DFT results

WC gives V$_{2}$WTi$_{2}$C$_{5}$ (R$\bar{3}$m, #166) a density of states within about 0.2 eV of the Fermi level of 0.343 states/eV per atom. PBEsol predicts that La$_{2}$MnAlO$_{6}$ (P4/mmm, #123) (remark: doubtful) has a spin polarisation near the Fermi level of -51.22 %. PET-OMat-S (machine-learned potential) predicts that RuFe$_{3}$C$_{4}$ (R3, #146) has a bulk modulus of 200 GPa. rSCAN predicts that W$_{3}$O$_{8}$ (Cmmm, #65) has a density of states within about 0.4 eV of the Fermi level of 0.316 states/eV per atom. LAK predicts that Pb$_{2}$BiNbO$_{6}$ (Pmm2, #25) has a mean electron mass of 0.57 m_e. r2SCAN+rVV10 predicts that WPtSe4 (P3m1) has a density of 8.854 g/cm³, a mean distance to the nearest neighbour of 2.526 Å, a lattice constant a of 3.543 Å, a lattice constant c of 11.99 Å and a mean distance from the Pt site to its 6 nearest neighbours of 2.482 Å. r2SCAN gives cotunnite-type CaF$_{2}$ (-2% uniaxial deformation along [010]) a longest distance from Ca to its first shell of neighbours of 2.425 Å and a mean transverse strain of 0.515 %. PET-OMat-S (machine-learned potential) gives La$_{2}$TiScO$_{6}$ (P4/mmm, #123) (remark: without LO-TO splitting) a top optical phonon of 707 cm-1. PBE predicts that HfZrCN (R3m, #160) (biaxially strained by -3.6% in the (10$\bar{1}$0) plane) has a density of states within about 0.2 eV of the Fermi level of 0.236 states/eV per atom and a mean Fermi velocity of 8.698 10⁵ m/s. PBEsol gives cubic LaAlO$_{3}$ (Pm$\bar{3}$m, #221) (-2% uniaxial deformation along [110]) (remark: doubtful) a hole mass (harmonic mean over directions) of 0.885 m_e. PET-OMat-S (machine-learned potential) predicts that GaAlNAs (P3m1, #156) has a volume of 16.5 Å³/atom. r2SCAN+D3(BJ) gives W2Se3S (Cm) (+2.4% biaxial strain in the (001) plane) a calculated band gap of 0.79 eV. PBEsol gives B-Nb2O5 (C2/c) a mean electron mass of 1.20 m_e. Measurements on Nb2O5 (α) find an electron mass of 4 m_e (oxygen-deficient, n-type, Seebeck effect). AM05 predicts that barium monoferrite (BaFe$_{2}$S$_{4}$) (biaxially strained by +0.8% in the (001) plane) has a hole mass (harmonic mean over directions) of 1.587 m_e and a largest spin moment on one atom of 2.685 μB. GFN1-xTB (tight binding) predicts that BN (Fmm2, #42) (biaxially strained by +0.75% in the (010) plane) has a calculated band gap of 3.73 eV. In the lab, unstrained BN (hexagonal, P63/mmc) shows a band gap of 6.4 eV (approximate). AM05 gives ScAlO$_{3}$ (R$\bar{3}$c, #167) (P = 5 GPa) a calculated smallest direct gap of 4.016 eV.